Calculations on SrAgCuSe2 (space group C2/m, no. 12) with r²SCAN yield a distance to the next valence band of 0.02 eV. With r2SCAN+rVV10, we obtain for Cs3Sm2TbSe6 (space group C2/m, no. 12) a distance to the next valence band of 0.00 eV. Calculations on KF·4H2O (space group P2_1/c, no. 14) with r2SCAN+rVV10 yield a distance to the next valence band of 0.00 eV. Calculations on LaTiNbO6 (space group C2, no. 5) with r²SCAN yield a distance to the next valence band of 0.02 eV. Calculations on MoCr2Si6 (space group C222, no. 21) with r²SCAN yield a distance to the next valence band of 0.69 eV. With r2SCAN+rVV10, we obtain for SrHgRe2O8 (space group C2/m, no. 12) a distance to the next valence band of 1.77 eV. Calculations on Sr2HgAsP (space group Cmc21) with r2SCAN+rVV10 yield a distance to the next valence band of 0.12 eV. With r²SCAN, we obtain for strontium titanate (SrTiO3) (space group R-3, no. 148) a distance to the next valence band of 0.00 eV. With r²SCAN, we obtain for Bi2ZnSnO6 (space group P2_1/c, no. 14) a distance to the next valence band of 0.00 eV. Calculations on ordered Mg0.5Zn0.5Te (space group Cm, no. 8) with r2SCAN+rVV10 yield a distance to the next valence band of 0.01 eV. With r2SCAN+rVV10, we obtain for Ba3SeS2 (space group P-3m1, no. 164) a distance to the next valence band of 0.00 eV. Calculations on NaTlW2O8 (space group P2/c, no. 13) with r²SCAN yield a distance to the next valence band of 0.05 eV. With r²SCAN, we obtain for Ge(SeO3)2 (space group Pa-3, no. 205) a distance to the next valence band of 0.00 eV. With r²SCAN, we obtain for calcium pyroniobate (Ca2Nb2O7) (space group Fd-3m, no. 227) a distance to the next valence band of 0.00 eV. With r²SCAN, we obtain for Ce(AsO4)Br (space group C2/m, no. 12) a distance to the next valence band of 0.40 eV. Calculations on RbNaMg2Sb2 (space group P4mm) with r2SCAN+rVV10 yield a distance to the next valence band of 0.00 eV.